| Formula | Space group | Case | Theory | Volume [Å³/atom] |
|---|---|---|---|---|
| ordered Sn₀.₂₅Si₀.₂₅Ge₀.₅ | #25 | -0.8% uniaxial strain along [100] | SCAN+rVV10 | 24.5 |
| B3PAsSb | P3m1 | - | HSE06 | 14.3 |